Q: What does HSE06 give for Hf2MnCo3 (space group R-3m) (-1.5% biaxial strain in the (0001) plane, other dimensions held)?
A: The density of states within about 0.2 eV of the Fermi energy is 0.416 states/eV per atom, the spin polarization ratio near the Fermi energy is -10.19 % and the maximum local spin moment is 3.144 Bohr magnetons.

Q: What does WC give for B2 cobalt monosilicide?
A: The density of states within about 0.2 eV of the Fermi energy is 0.901 states/eV per atom, the Fermi velocity averaged over the Fermi surface is 2.487 10⁵ m/s, the spin polarization ratio near the Fermi energy is -54.24 % and the maximum local spin moment is 0.489 Bohr magnetons.

Task: estimate the r2SCAN result for orthorhombic NiAgCu₆ (space group Pmm2) (+1% biaxial strain parallel to (010)).
Answer: density of states within about 0.2 eV of the Fermi energy 0.379 states/eV per atom, strain energy E_s 2.249 meV per atom and avg. in-plane stress (+ = tension) 2.847 GPa

Task: estimate the PBEsol result for rhombohedral Sc₂AsSb (space group R3̄m) (+1.5% biaxial strain parallel to (101̄0)).
Answer: density of states within about 0.2 eV of the Fermi energy 0.209 states/eV per atom, Fermi velocity averaged over the Fermi surface 6.444 10⁵ m/s, strain energy E_s 4.052 meV per atom and avg. in-plane stress (+ = tension) 1.949 GPa

Task: estimate the HSE06 result for tetragonal La₂Ni₃MnGe₄ (space group P4̄m2).
Answer: density of states within about 0.2 eV of the Fermi energy 0.394 states/eV per atom and maximum local spin moment 4.233 Bohr magnetons

Task: estimate the MS2 result for tetragonal Ta₂Ir (space group I4/mmm) (-2% [001] uniaxial strain).
Answer: density of states within about 0.2 eV of the Fermi energy 0.986 states/eV per atom, Fermi velocity averaged over the Fermi surface 3.512 10⁵ m/s, strain energy E_s 5.238 meV per atom and uniaxial stress σ (positive in tension) -4.482 GPa

Q: What does PBEsol give for tetragonal Y₅CoHg₄ (space group P4/mmm) (at 1 GPa)?
A: The density of states within about 0.2 eV of the Fermi energy is 0.886 states/eV per atom, the spin polarization ratio near the Fermi energy is -4.74 % and the maximum local spin moment is 0.920 Bohr magnetons.

Q: What does LDA give for monoclinic Sc₂Cr₂CSi₂ (space group C2/m)?
A: The density of states within about 0.2 eV of the Fermi energy is 0.400 states/eV per atom.

Q: What does v2-sregTM give for cubic Ba₂MgRhO₆ (space group Fm3̄m) (remark: not the ground state)?
A: The density of states within about 0.2 eV of the Fermi energy is 0.314 states/eV per atom, the spin polarization ratio near the Fermi energy is -17.14 % and the maximum local spin moment is 1.319 Bohr magnetons.

Task: estimate the HSE06+D3(BJ) result for monoclinic Al₄S₃Se₂Te (space group Cm).
Answer: density of states within about 0.2 eV of the Fermi energy 0.080 states/eV per atom

Task: estimate the OFR2 result for trigonal calcium disulfide (space group P3̄m1).
Answer: density of states within about 0.2 eV of the Fermi energy 1.166 states/eV per atom and Fermi velocity averaged over the Fermi surface 2.437 10⁵ m/s

In the lab, unstrained MnCo2Ge (L21, Fm-3m) shows an ordered moment of 3.6 μB (for Mn).
Q: What does LDA give for MnCo2Ge (space group Fm-3m) (-1.5% biaxial strain in the (001) plane)?
A: The density of states within about 0.2 eV of the Fermi energy is 0.414 states/eV per atom, the Fermi velocity averaged over the Fermi surface is 4.093 10⁵ m/s, the spin polarization ratio near the Fermi energy is 44.15 %, the maximum local spin moment is 2.896 Bohr magnetons, the magnetocrystalline anisotropy energy (positive for an easy axis) is 0.029 meV per atom and the volumetric magnetocrystalline anisotropy K_mc (positive for easy axis, negative for easy plane) is 0.433 MJ/m³.

Q: What does LDA give for orthorhombic NiPdSi₂ (space group Pmc2₁) (remark: doubtful: the average over energy may be far from the value at the Fermi level itself, and can even change the other way)?
A: The density of states within about 0.2 eV of the Fermi energy is 0.250 states/eV per atom.

Task: estimate the vdW-DF2 result for tetragonal Sc₂Ru₄GaZn (space group P4/mmm).
Answer: density of states within about 0.2 eV of the Fermi energy 1.239 states/eV per atom

Q: What does N12 give for cubic ZrAgZn₂ (space group Fm3̄m)?
A: The density of states within about 0.2 eV of the Fermi energy is 0.472 states/eV per atom, the Fermi velocity averaged over the Fermi surface is 4.898 10⁵ m/s, the modulus of rigidity (Hill average) is 44.50 GPa, the VRH Young's modulus is 117.4 GPa, the elastic tensor component C11 is 152.2 GPa and the elastic tensor component C12 is 86.32 GPa.

Task: estimate the PBEsol result for tetragonal Ti₄CoRh (space group P4/mmm).
Answer: density of states within about 0.2 eV of the Fermi energy 0.692 states/eV per atom, modulus of rigidity (Hill average) 78.57 GPa, VRH Young's modulus 204.2 GPa, elastic tensor component C11 282.2 GPa, elastic tensor component C12 115.7 GPa and elastic tensor component C13 122.9 GPa

Q: What does PBEsol give for YCu2Si (space group Cmcm)?
A: The density of states within about 0.2 eV of the Fermi energy is 0.498 states/eV per atom.

Task: estimate the PBEsol result for cubic RuPd₃ (space group Pm3̄m).
Answer: density of states within about 0.2 eV of the Fermi energy 1.532 states/eV per atom, modulus of rigidity (Hill average) 99.03 GPa, VRH Young's modulus 260.9 GPa, elastic tensor component C11 321.6 GPa, elastic tensor component C12 195.8 GPa and elastic tensor component C44 134.2 GPa

Q: What does PBEsol give for YZn2Ga2 (space group P4/nmm) (remark: doubtful)?
A: The density of states within about 0.2 eV of the Fermi energy is 0.228 states/eV per atom.

Q: What does v2-sregTM give for tetragonal LaIrAs (space group I4₁md) (-4.5% [100] uniaxial strain) (remark: doubtful: the average over energy may be far from the value at the Fermi level itself, and can even change the other way)?
A: The density of states within about 0.2 eV of the Fermi energy is 0.540 states/eV per atom.

Q: What does r2SCAN-L give for orthorhombic Y₄PdPtAl₂ (space group Pmm2)?
A: The density of states within about 0.2 eV of the Fermi energy is 0.955 states/eV per atom.

Q: What does r2SCAN give for tetragonal silicon carbide (space group P4̄m2) (+1% biaxial strain parallel to (001))?
A: The density of states within about 0.2 eV of the Fermi energy is 0.257 states/eV per atom, the strain energy E_s is 1.486 meV per atom and the avg. in-plane stress (+ = tension) is 2.069 GPa.

Q: What does HSEsol give for tetragonal Ag₈Ga (space group I4/mmm)?
A: The density of states within about 0.2 eV of the Fermi energy is 0.244 states/eV per atom.

Q: What does PBEsol give for cubic Fe₅Al₃ (space group Im3̄m) ((001)-plane biaxial strain: +2%, cell clamped out of plane)?
A: The density of states within about 0.2 eV of the Fermi energy is 1.070 states/eV per atom, the spin polarization ratio near the Fermi energy is -40.83 %, the maximum local spin moment is 2.198 Bohr magnetons, the magnetocrystalline anisotropy energy (positive for an easy axis) is 0.009 meV per atom, the volumetric magnetocrystalline anisotropy K_mc (positive for easy axis, negative for easy plane) is 0.128 MJ/m³ and the orbital magnetic moment μ_L of the most magnetic species is 0.035 Bohr magnetons.

Task: estimate the rev-vdW-DF2 result for La2PBr2 (space group P-3m1).
Answer: density of states within about 0.2 eV of the Fermi energy 0.364 states/eV per atom

Task: estimate the OFR2 result for hexagonal Ni₂SnSb (space group P6̄m2).
Answer: density of states within about 0.2 eV of the Fermi energy 0.495 states/eV per atom and Fermi velocity averaged over the Fermi surface 6.513 10⁵ m/s

Task: estimate the WC result for cubic Cr₂Co (space group Fd3̄m).
Answer: density of states within about 0.2 eV of the Fermi energy 1.060 states/eV per atom

Task: estimate the PBEsol result for tetragonal CuZrP₂ (space group P4/nmm) (at 6 GPa).
Answer: density of states within about 0.2 eV of the Fermi energy 0.324 states/eV per atom

Task: estimate the PBEsol result for monoclinic Zr₂SiGe₃ (space group C2) (in the unit cell of Ti₂SiGe₃).
Answer: density of states within about 0.2 eV of the Fermi energy 0.293 states/eV per atom

Task: estimate the r2SCAN result for Al4MnCu (space group P4/mmm) (on the lattice of Ti4MnCu) (remark: doubtful: the run may have ended in a false, metastable or unconverged electronic or spin state).
Answer: density of states within about 0.2 eV of the Fermi energy 0.835 states/eV per atom and maximum local spin moment 0.000 Bohr magnetons

Task: estimate the PBEsol result for L10 AuAg (space group P4/mmm).
Answer: density of states within about 0.2 eV of the Fermi energy 0.291 states/eV per atom and Fermi velocity averaged over the Fermi surface 12.12 10⁵ m/s

Q: What does r2SCAN+rVV10 give for MoB-type tungsten monoboride?
A: The density of states within about 0.2 eV of the Fermi energy is 0.280 states/eV per atom.